First-principles data

| Compound | Space group | System | Functional | Remark | Result | experiment |
|---|---|---|---|---|---|---|
| hexagonal AgLuZn | P-62m | - | r2SCAN meta-GGA | doubtful | density of states within about 0.2 eV of the Fermi level 0.553 states/eV per atom | - |
| tetragonal YCu5Te | P4/mmm | - | r2SCAN+SOC | - | density of states within about 0.2 eV of the Fermi level 0.434 states/eV per atom | - |
| tetragonal TaAu | P4/mmm | lattice parameters set to TaPt values | rMS-RPBEl | - | density of states within about 0.2 eV of the Fermi level 0.655 states/eV per atom; mean Fermi velocity 6.523 10⁵ m/s | - |
| ZrWN | P31m | - | r2SCAN meta-GGA | - | density of states within about 0.2 eV of the Fermi level 0.301 states/eV per atom | - |
| CaZnLaAg | P4mm | - | DFT (PBEsol) | - | density of states within about 0.2 eV of the Fermi level 0.802 states/eV per atom; shear modulus (Hill average) 21.43 GPa; Young's modulus (Hill average) 55.43 GPa; elastic constant C11 58.10 GPa; elastic constant C12 37.01 GPa; elastic constant C13 36.06 GPa | - |
| hexagonal NbNiAg | P6_3/mmc | - | r2SCAN meta-GGA | - | density of states within about 0.2 eV of the Fermi level 0.866 states/eV per atom | - |
| LaGa4 | I4/mmm | - | MS-B86bl | - | density of states within about 0.2 eV of the Fermi level 0.361 states/eV per atom | - |
| wurtzite manganese telluride | - | - | DFT-LDA | not the ground state | density of states within about 0.2 eV of the Fermi level 0.524 states/eV per atom; mean Fermi velocity 1.382 10⁵ m/s; spin polarisation near the Fermi level -71.57 %; largest spin moment on one atom 4.768 μB | MnTe (NiAs type, P63/mmc): ordered moment = 5 μB (for Mn) |